Ba3Te2Br (space group C2/m, no. 12) was studied in r2SCAN+rVV10, where its average Bader charge of Ba equals 1.32 e, its average Bader charge of Te equals -1.51 e and its average Bader charge of Br equals -0.93 e.
Within r2SCAN+rVV10, ordered Cs0.8Rb0.2I (space group I4/mmm, no. 139) is found to have a computed smallest direct gap including spin–orbit coupling (SOC) of 4.10 eV.
SrCa2Ti2O7 (space group I4/mmm) was studied in r2SCAN, where its electron effective mass equals 0.66 m_e.
BaCuIn4 (space group Pmma) was studied in r2SCAN, where its unscreened free-carrier plasma energy ħω_p equals 4.31 eV, its lowest bare plasma energy over all polarisations equals 2.92 eV, its position of the lowest plasmon resonance equals 10.61 eV, its quasi-static Q_LSPR (−ε1/ε2) at 633 nm equals 0.21, its solar-weighted absorptance of an optically thick sample equals 32 % and its visible light transmittance of a 10 nm film equals 14 %.